Calculated properties

At the MACE-MPA-0+D3(BJ) (machine-learned potential) level, half-Heusler YPtBi (+0.8% uniaxial strain along [001]) shows a strain-induced change in total energy of 0.508 meV per atom and a uniaxial stress (tension positive) of 0.819 GPa.
At the PBEsol level, hexagonal GaN (+3% biaxial strain in the (11-20) plane) shows a strain-induced change in total energy of 22.52 meV per atom.
At the MACE-MPA-0 (machine-learned potential) level, a sheet of Sn2S3Se (+6% uniaxial strain along a shortest lattice vector, other dimensions held) shows a strain-induced change in total energy of 25.77 meV per atom and an in-plane uniaxial stress (+ tensile, − compressive) of 3.129 N/m.
At the PET-OMat-S (machine-learned potential) level, Ti7Nb2 (P-6m2) (-0.8% uniaxial strain along [0001]) shows a strain-induced change in total energy of 0.723 meV per atom and a uniaxial stress (tension positive) of -1.644 GPa.
According to PET-OMat-S (machine-learned potential), Co4Pd3Ni (Amm2) (-3% biaxial strain in the (001) plane) has a strain-induced change in total energy of 21.27 meV per atom and a mean in-plane normal stress in the tension-positive convention of -8.802 GPa.
At the PBEsol level, Ba2MnFeO6 (P4/mmm) (-2.4% uniaxial strain along [100], other dimensions held) (remark: doubtful) shows a strain-induced change in total energy of 6.392 meV per atom.
According to PET-OMat-S (machine-learned potential), PtNi3Si4 (Pm) (-1.5% biaxial strain in the (001) plane, other dimensions held) has a strain-induced change in total energy of 7.527 meV per atom and a mean in-plane normal stress in the tension-positive convention of -6.419 GPa.
At the SevenNet-0 (machine-learned potential) level, Cr2WMoN4 (Pmm2) (-0.75% biaxial strain in the (001) plane) shows a strain-induced change in total energy of 2.188 meV per atom and a mean in-plane normal stress in the tension-positive convention of -4.909 GPa.
According to PBEsol, 21R-SiC (R3m) (-0.5% uniaxial strain along [0001]) has a strain-induced change in total energy of 0.444 meV per atom and a uniaxial stress (tension positive) of -2.700 GPa.
According to PET-MAD-S 1.6+D3(BJ) (machine-learned potential), SiGeN2O (Cc) (-2% uniaxial strain along [100]) has a strain-induced change in total energy of 3.253 meV per atom and a uniaxial stress (tension positive) of -4.091 GPa.
At the SevenNet-l3i5 (machine-learned potential) level, ordered Na0.5Li0.5FeF3 (#38) (+0.5% uniaxial strain along [100]) (remark: doubtful: it relaxed to a cell whose proportions differ from the given one's by over 8%) shows a strain-induced change in total energy of 0.066 meV per atom and a uniaxial stress (tension positive) of 0.355 GPa.
At the GFN1-xTB (tight binding) level, InAl4P2As3 (R3m) (+2% uniaxial strain along [0001], other dimensions held) shows a strain-induced change in total energy of 3.345 meV per atom and a uniaxial stress (tension positive) of 2.340 GPa.
At the GFN1-xTB (tight binding) level, ordered Ga0.5Al0.5As (#156) (+1.5% biaxial strain in the (0001) plane, other dimensions held) shows a strain-induced change in total energy of 4.611 meV per atom and a mean in-plane normal stress in the tension-positive convention of 2.062 GPa.
According to PET-OMat-S (machine-learned potential), LiMg2 (P63/mmc) (+1% uniaxial strain along [0001]) has a strain-induced change in total energy of 0.383 meV per atom and a uniaxial stress (tension positive) of 0.549 GPa.
According to PBEsol, Sr4Bi3 (I-43d) (-1.2% uniaxial strain along [111]) has a strain-induced change in total energy of 0.512 meV per atom and a uniaxial stress (tension positive) of -0.361 GPa.
According to LAK, GaBP2 (#160) (-3% biaxial strain in the (0001) plane) has a strain-induced change in total energy of 24.75 meV per atom and a mean in-plane normal stress in the tension-positive convention of -8.303 GPa.
According to rev-vdW-DF2, trigonal GeSb4Te7 (-2% biaxial strain in the (0001) plane) has a strain-induced change in total energy of 5.726 meV per atom and a mean in-plane normal stress in the tension-positive convention of -1.507 GPa.
According to WC, Ti3AlN (#221) (+1.5% biaxial strain in the (001) plane) has a strain-induced change in total energy of 3.130 meV per atom and a mean in-plane normal stress in the tension-positive convention of 3.121 GPa.
According to PBEsol, AgLaNCl (#160) (+1% biaxial strain in the (0001) plane) has a strain-induced change in total energy of 1.548 meV per atom and a mean in-plane normal stress in the tension-positive convention of 1.340 GPa.
At the SevenNet-0+D3(BJ) (machine-learned potential) level, As2Sb2SeTe5 (Pm) (-0.5% biaxial strain in the (001) plane) shows a strain-induced change in total energy of 0.203 meV per atom and a mean in-plane normal stress in the tension-positive convention of -0.230 GPa.
According to SevenNet-0 (machine-learned potential), AgIn2Sn2 (#107) (-0.75% biaxial strain in the (001) plane) has a strain-induced change in total energy of 0.156 meV per atom and a mean in-plane normal stress in the tension-positive convention of -0.132 GPa.
At the PBE level, La2YAl3O9 (#65) (+0.8% biaxial strain in the (001) plane) shows a strain-induced change in total energy of 1.519 meV per atom and a mean in-plane normal stress in the tension-positive convention of 2.854 GPa.
At the PET-OMAD-S (machine-learned potential) level, ordered PbSnS1.2Te0.8 (#8) (+2.4% biaxial strain in the (100) plane) shows a strain-induced change in total energy of 9.303 meV per atom and a mean in-plane normal stress in the tension-positive convention of 2.062 GPa.
According to MACE-MPA-0 (machine-learned potential), HfGeO4 (P-421m) (+1.2% biaxial strain in the (001) plane) has a strain-induced change in total energy of 3.009 meV per atom and a mean in-plane normal stress in the tension-positive convention of 3.543 GPa.
According to revTPSS, AlB3Sb4 (#215) (+6.75% shear strain between [001] and [110]) has a strain-induced change in total energy of 18.77 meV per atom and a τ of 4.330 GPa.
At the rev-vdW-DF2 level, SnMgO2 (Imma) (+2% biaxial strain in the (001) plane) shows a strain-induced change in total energy of 7.249 meV per atom and a mean in-plane normal stress in the tension-positive convention of 3.518 GPa.
At the PET-OMat-S+D3(BJ) (machine-learned potential) level, VCl2 (C2/m) (+1.5% biaxial strain in the (001) plane) (remark: doubtful: it relaxed to a cell whose proportions differ from the given one's by over 8%) shows a strain-induced change in total energy of 2.457 meV per atom and a mean in-plane normal stress in the tension-positive convention of 1.322 GPa.
At the rigid-ion Morse (force field) level, rocksalt MgO (+1.5% uniaxial strain along [110], other dimensions held) shows a strain-induced change in total energy of 1.971 meV per atom and a uniaxial stress (tension positive) of 4.342 GPa.
At the PET-MAD-S 1.6 (machine-learned potential) level, ordered Sn0.5Si0.5C (#156) (+3% uniaxial strain along [1-100], other dimensions held) shows a strain-induced change in total energy of 11.87 meV per atom and a uniaxial stress (tension positive) of 9.364 GPa.
At the PET-OMAD-S (machine-learned potential) level, ordered Hf0.75Zr0.25O2 (#111) (-1.5% biaxial strain in the (001) plane) shows a strain-induced change in total energy of 8.848 meV per atom and a mean in-plane normal stress in the tension-positive convention of -8.905 GPa.
According to PET-OMat-S (machine-learned potential), TaW4Mo3 (#65) (-1% uniaxial strain along [010]) has a strain-induced change in total energy of 1.524 meV per atom and a uniaxial stress (tension positive) of -2.999 GPa.
At the PBE level, wurtzite GaAs (#186) (+3.6% uniaxial strain along [0001]) shows a strain-induced change in total energy of 11.45 meV per atom and a uniaxial stress (tension positive) of 4.200 GPa.